Hf2CrMn3 (R-3m) was studied in GGA-PBEsol, where its volume equals 13.8 Å³ per atom.
Within HSE06+D3(BJ), InSnTe (R$\bar{3}$m, No. 166) (remark: doubtful: it includes the strain energy of another functional's geometry) is found to have a formation energy of -0.22 eV per atom.
Within r²SCAN+rVV10, Ag2PbMnCl6 (R-3) is found to have a computed band gap of 3.03 eV.
A (111) thin film of K$_2$VBr$_6$ (about 12 Å thick (on the ordered crystal's own axes), with Ag for the outermost K) was studied in HSE06, where its ionization energy equals 7.12 eV.
The (100) surface of SmCoSb2 (P4/nmm) (8.6 Å film) was studied in GGA-PBEsol, where its surface energy equals 0.90 J/m².
Within GGA-PBEsol, Zr$_3$Co$_2$Cu$_3$ (P$\bar{6}$2m, No. 189) is found to have an elastic constant C33 of 188.3 GPa, an elastic constant C44 of 63.74 GPa, a Poisson's ratio (Hill average) of 0.349, a longitudinal speed of sound in a polycrystal of 5.131 km/s, a transverse speed of sound in a polycrystal of 2.471 km/s and an elastic Debye temperature of 333.8 K.
Within r²SCAN, La$_2$PuB$_6$C$_3$ (R$\bar{3}$m, No. 166) (remark: not the ground state) is found to have a formation energy of -0.52 eV per atom.
The (100) surface of Au13Cu2 (P-1) (9.9 Å film) was studied in WC (remark: doubtful: it includes the strain energy of another functional's geometry), where its surface energy equals 1.47 J/m².
The (100) facet of Li$_2$RaSiS$_4$ (I$\bar{4}$2m, No. 121) (9.9 Å film) was studied in GGA-PBEsol, where its ionization energy equals 5.90 eV.
Within r²SCAN, a neutral missing O atom (v_O) (site 2 of 3) in CuB2SnO6 (P-1) (30-atom simulation cell) is found to have a computed widest gap near the Fermi level of 0.871 eV and a computed gap between filled and empty levels of 0.000 eV.
Within r²SCAN, the (100) facet of HfPt$_8$ (I4/mmm, No. 139) (16.8 Å film) is found to have a work function of 5.20 eV.
Within HSE06, the (10$\bar{1}$0) facet of CdCo$_2$F$_6$ (P$\bar{3}$1m, No. 162) (4.5 Å film) is found to have a largest spin moment on one atom of 2.620 μB.
Fe8Co2Pd4CuNi (I4/mmm) was studied in EAM (force field), where its shear modulus (Hill average) equals 47.03 GPa, its Young's modulus (Hill average) equals 127.8 GPa, its highest zone-centre vibration of the computed cell equals 255.4 cm⁻¹, its energy of mixing from Fe4CoPd2Ni and Fe4CoPd2Cu in the P4/mmm structure equals 0.061 meV/atom, its Poisson's ratio (Hill average) equals 0.358 and its longitudinal speed of sound in a polycrystal equals 4.810 km/s.
Within HSE06, a neutral In vacancy (site 2 of 3) in Sc2RhIn8 (P4/mmm) (33-atom cell) is found to have a density of states within about 0.4 eV of the Fermi level of 0.340 states/eV per atom.
Within GGA-PBEsol, Sb$_4$In$_2$Se$_7$SCl$_2$ (P1, No. 1) is found to have a density of 5.862 g/cm³, a mean distance to the nearest neighbour of 2.749 Å, a lattice constant a of 6.619 Å, a lattice constant b of 7.941 Å, a lattice constant c of 8.437 Å and a mean distance from Se to its 3 nearest neighbours of 2.743 Å.
EuFCl (P4/nmm, No. 129) was studied in HSE06, where its computed band gap equals 2.67 eV.
The (100) facet of MgSc$_2$Sn$_2$ (P4/mbm, No. 127) (11.1 Å film) was studied in r²SCAN, where its surface energy equals 1.17 J/m².
The (0001) surface of hexagonal LaH3O3 (P63/m) (9.5 Å film) was studied in MS1, where its ionization energy equals 5.51 eV.
TaSnPtS$_6$ (Cm, No. 8) was studied in HSEsol, where its density of states within about 0.2 eV of the Fermi level equals 0.302 states/eV per atom.
A (100) thin film of PtPdZn$_4$ (about 8 Å thick (on the ordered crystal's own axes)) was studied in GGA-PBEsol, where its work function equals 3.94 eV.
Within HSE06, BeCd$_2$O$_3$ (Cmc2$_1$, No. 36) is found to have a volume of 12.1 Å³ per atom.
Within r²SCAN, a neutral Mn interstitial in MnCr2S4 (P-1) (28-atom cell, from the pure elements) (remark: doubtful: it includes the strain energy of another functional's geometry) is found to have a formation energy of 0.96 eV.
A neutral potassium vacancy defect in KNa$_2$Ag$_3$P$_2$ (R$\bar{3}$m, No. 166) (32-atom cell, from the pure elements) was studied in r²SCAN, where its formation energy equals 2.00 eV.
Within HSE06, a gallium dopant on a boron site (7-fold site) in NiB$_4$ (R$\bar{3}$m, No. 166) (1 in 52) is found to have a density of states within about 0.4 eV of the Fermi level of 0.102 states/eV per atom.
Fe$_3$As (Pm$\bar{3}$m, No. 221) was studied in MACE-MPA-0 (machine-learned potential), where its lowest optical phonon at the zone centre (negative if imaginary) equals 113.7 cm⁻¹.
The (11-20) surface of InCrO2 (R-3m) (6.0 Å film) was studied in PBEsol+DMFT, where its largest lasting moment of a d shell in the paramagnet equals 2.912 μB and its largest instantaneous moment of a d shell equals 3.062 μB.
Within HSE06, NbTi5C6 (P2/m) is found to have a density of states within about 0.4 eV of the Fermi level of 0.160 states/eV per atom.
Within SG4, the (100) surface of Ni2GaGe2 (Pmmn) (8.0 Å film) is found to have a work function of 4.54 eV.
The (110) facet of Y$_3$ScAl$_4$ (P4/mmm, No. 123) (7.4 Å film) was studied in r²SCAN, where its mean distance to the nearest neighbour equals 3.023 Å, its distance between the film's outermost nuclei equals 5.407 Å and its shortest distance between two atoms equals 2.863 Å.
Within AM05, MgTi$_4$S$_8$ (R$\bar{3}$m, No. 166) is found to have a density of states within about 0.4 eV of the Fermi level of 0.504 states/eV per atom.
Within OFR2, Hf substituting for Ca in CaTi2O4 (Cmcm) (1 in 6) is found to have a density of states within about 0.4 eV of the Fermi level of 0.464 states/eV per atom.
Within HSE06, the (010) facet of K$_2$CdO$_2$ (Pbcn, No. 60) (6.1 Å film) (remark: doubtful: the cells may differ in a second way, such as a distortion that only some of them made, so their differences needn't come from the stated change) is found to have an electron affinity of 1.69 eV.